Computed values

r2SCAN on HSE06 geometries run on zinc-blende Si0.5Ge0.5, v_Si–v_Ge, an ordered alloy, charge -3, spin 1/2, about C1 symmetry (remark: sensitive to the k-mesh) finished: spin population summed over all Ge atoms = 0.62 electrons, spin population summed over all Si atoms = 0.38 electrons
DD-PBE0 on HSE06 geometries run on rutile GeO2, v_O–N_O, charge +2, spin 1/2, about C2v symmetry finished: spin population summed over all Ge atoms = -0.03 electrons, spin population summed over all N atoms = 0.90 electrons, spin population summed over all O atoms = 0.13 electrons
r2SCAN on HSE06 geometries run on alpha-quartz SiO2 in P3221, O_i–Ge_Si, charge -1, spin 1/2, about C1 symmetry finished: spin population summed over all Ge atoms = -0.02 electrons, spin population summed over all O atoms = 1.03 electrons, spin population summed over all Si atoms = -0.01 electrons
DFT-HSE06 run on HfZrO4 in Pc, Ge on Hf's site, polar orthorhombic phase, Hf and Zr in alternate (001) planes, charge -1, spin 1/2, about C1 symmetry (remark: this charge is never the stable one) finished: spin population summed over all Ge atoms = 0.47 electrons, spin population summed over all Hf atoms = 0.02 electrons, spin population summed over all O atoms = 0.47 electrons, spin population summed over all Zr atoms = 0.03 electrons
PBEsol on HSE06 geometries run on beta-Si3N4, point defect Ge_N, charge +2, spin 1/2, on the N site with 3 Si at a mean 1.73 Å, about C1 symmetry (remark: this charge is never the stable one) finished: spin population summed over all Ge atoms = 0.30 electrons, spin population summed over all N atoms = 0.47 electrons, spin population summed over all Si atoms = 0.23 electrons
PBEsol on HSE06 geometries run on diamond-cubic Ge, O_i–v_Ge, at the measured lattice, charge -1, spin 1/2, about Cs symmetry (remark: probably depends on the cell's size; sensitive to the k-mesh) finished: spin population summed over all Ge atoms = 0.98 electrons, spin population summed over all O atoms = 0.02 electrons